Crystal  Case  Functional  Remark  Result
Ag + Os system (two neutral atoms in free space)  lowest state found, referenced to the free atoms  scalar-relativistic PBE0  not checked against measurements  energy relative to the separated atoms at R = 0.4 Å 7969.2 eV; energy relative to the separated atoms at R = 0.45 Å 5510.4 eV; energy relative to the separated atoms at R = 0.5 Å 3914.1 eV; energy relative to the separated atoms at R = 0.6 Å 2129.1 eV; energy relative to the separated atoms at R = 0.7 Å 1219.3 eV; energy relative to the separated atoms at R = 0.8 Å 709.9 eV
Ga + Hg system (two neutral atoms in free space)  lowest state found, referenced to the free atoms  scalar-relativistic r²SCAN  not checked against measurements  energy relative to the separated atoms at R = 1.4 Å 34.17 eV; energy relative to the separated atoms at R = 1.5 Å 21.92 eV; energy relative to the separated atoms at R = 1.6 Å 14.00 eV; energy relative to the separated atoms at R = 1.8 Å 5.508 eV; energy relative to the separated atoms at R = 2 Å 1.906 eV; energy relative to the separated atoms at R = 2.2 Å 0.410 eV
Ar + Pb system (two neutral atoms in free space)  lowest state found, referenced to the free atoms  scalar-relativistic PBE0  not checked against measurements  energy relative to the separated atoms at R = 0.3 Å 8546.4 eV; energy relative to the separated atoms at R = 0.35 Å 5771.5 eV; energy relative to the separated atoms at R = 0.4 Å 4009.2 eV; energy relative to the separated atoms at R = 0.45 Å 2855.1 eV; energy relative to the separated atoms at R = 0.5 Å 2087.7 eV; energy relative to the separated atoms at R = 0.6 Å 1196.2 eV
Cr + Sb system (two neutral atoms in free space)  lowest state found, referenced to the free atoms  scalar-relativistic LDA  not checked against measurements  energy relative to the separated atoms at R = 2.2 Å -2.279 eV; energy relative to the separated atoms at R = 2.4 Å -2.580 eV
Ne + Cr system (two neutral atoms in free space)  lowest state found, referenced to the free atoms  scalar-relativistic MP2  not checked against measurements  energy relative to the separated atoms at R = 0.125 Å 11703.2 eV; energy relative to the separated atoms at R = 0.15 Å 8490.1 eV; energy relative to the separated atoms at R = 0.2 Å 4843.8 eV; energy relative to the separated atoms at R = 0.25 Å 3017.1 eV; energy relative to the separated atoms at R = 0.3 Å 2023.5 eV; energy relative to the separated atoms at R = 0.35 Å 1429.7 eV
S + Ag system (two neutral atoms in free space)  lowest state found, referenced to the free atoms  scalar-relativistic ωB97M-V  not checked against measurements  energy relative to the separated atoms at R = 1.2 Å 42.10 eV; energy relative to the separated atoms at R = 1.3 Å 26.60 eV; energy relative to the separated atoms at R = 1.4 Å 16.47 eV; energy relative to the separated atoms at R = 1.5 Å 9.734 eV; energy relative to the separated atoms at R = 1.6 Å 5.243 eV; energy relative to the separated atoms at R = 1.8 Å 0.315 eV
an isolated pair of neutral Ge and Rb atoms  lowest electronic state found, relative to the separate atoms  scalar-relativistic ωB97M-V  not checked against measurements  energy relative to the separated atoms at R = 0.7 Å 595.8 eV; energy relative to the separated atoms at R = 0.8 Å 352.6 eV; energy relative to the separated atoms at R = 0.9 Å 221.9 eV; energy relative to the separated atoms at R = 1 Å 145.7 eV; energy relative to the separated atoms at R = 1.1 Å 98.00 eV; energy relative to the separated atoms at R = 1.2 Å 66.58 eV
F + Ar system (two neutral atoms in free space)  lowest state found, referenced to the free atoms  scalar-relativistic r²SCAN  not checked against measurements  energy relative to the separated atoms at R = 0.1 Å 11919.7 eV; energy relative to the separated atoms at R = 0.125 Å 8367.7 eV; energy relative to the separated atoms at R = 0.15 Å 6172.0 eV; energy relative to the separated atoms at R = 0.2 Å 3641.2 eV; energy relative to the separated atoms at R = 0.25 Å 2290.9 eV; energy relative to the separated atoms at R = 0.3 Å 1521.0 eV
an isolated pair of neutral Ar and Hf atoms  lowest electronic state found, relative to the separate atoms  scalar-relativistic LDA  not checked against measurements; lacks spin-orbit coupling, which matters here  energy relative to the separated atoms at R = 2.8 Å 0.003 eV; energy relative to the separated atoms at R = 3 Å -0.030 eV; energy relative to the separated atoms at R = 3.25 Å -0.037 eV; energy relative to the separated atoms at R = 3.5 Å -0.054 eV
Ni + Br system (two neutral atoms in free space)  lowest state found, referenced to the free atoms  scalar-relativistic r²SCAN  not checked against measurements  energy relative to the separated atoms at R = 0.25 Å 10018.5 eV; energy relative to the separated atoms at R = 0.3 Å 6620.5 eV; energy relative to the separated atoms at R = 0.35 Å 4383.8 eV; energy relative to the separated atoms at R = 0.4 Å 2996.5 eV; energy relative to the separated atoms at R = 0.45 Å 2132.8 eV; energy relative to the separated atoms at R = 0.5 Å 1562.2 eV
Kr + Rb system (two neutral atoms in free space)  lowest state found, referenced to the free atoms  scalar-relativistic CCSD(T)  not checked against measurements  energy relative to the separated atoms at R = 3.5 Å 0.080 eV; energy relative to the separated atoms at R = 3.75 Å 0.044 eV
C + Au system (two neutral atoms in free space)  lowest state found, referenced to the free atoms  scalar-relativistic MP2  not checked against measurements  energy relative to the separated atoms at R = 0.2 Å 7467.9 eV; energy relative to the separated atoms at R = 0.25 Å 4609.5 eV; energy relative to the separated atoms at R = 0.3 Å 3021.8 eV; energy relative to the separated atoms at R = 0.35 Å 2039.4 eV; energy relative to the separated atoms at R = 0.4 Å 1418.3 eV; energy relative to the separated atoms at R = 0.45 Å 1017.2 eV
an isolated pair of neutral Ne and Rb atoms  lowest electronic state found, relative to the separate atoms  scalar-relativistic MP2  not checked against measurements  energy relative to the separated atoms at R = 1.1 Å 46.81 eV; energy relative to the separated atoms at R = 1.2 Å 33.18 eV; energy relative to the separated atoms at R = 1.3 Å 23.67 eV; energy relative to the separated atoms at R = 1.4 Å 16.77 eV; energy relative to the separated atoms at R = 1.5 Å 11.76 eV; energy relative to the separated atoms at R = 1.6 Å 8.160 eV
Cl + Y system (two neutral atoms in free space)  lowest state found, referenced to the free atoms  scalar-relativistic r²SCAN  not checked against measurements  energy relative to the separated atoms at R = 0.2 Å 11981.9 eV; energy relative to the separated atoms at R = 0.25 Å 7330.5 eV; energy relative to the separated atoms at R = 0.3 Å 4794.2 eV; energy relative to the separated atoms at R = 0.35 Å 3326.6 eV; energy relative to the separated atoms at R = 0.4 Å 2399.1 eV; energy relative to the separated atoms at R = 0.45 Å 1717.9 eV
As + Lu system (two neutral atoms in free space)  lowest state found, referenced to the free atoms  scalar-relativistic CCSD(T)  not checked against measurements  energy relative to the separated atoms at R = 1.2 Å 73.88 eV; energy relative to the separated atoms at R = 1.3 Å 47.38 eV; energy relative to the separated atoms at R = 1.4 Å 30.54 eV; energy relative to the separated atoms at R = 1.5 Å 19.69 eV; energy relative to the separated atoms at R = 1.6 Å 12.44 eV; energy relative to the separated atoms at R = 1.8 Å 3.707 eV
O + Lu system (two neutral atoms in free space)  lowest state found, referenced to the free atoms  scalar-relativistic Hartree-Fock  not checked against measurements  energy relative to the separated atoms at R = 0.5 Å 832.7 eV; energy relative to the separated atoms at R = 0.6 Å 456.1 eV; energy relative to the separated atoms at R = 0.7 Å 253.5 eV; energy relative to the separated atoms at R = 0.8 Å 142.5 eV; energy relative to the separated atoms at R = 0.9 Å 80.68 eV; energy relative to the separated atoms at R = 1 Å 46.22 eV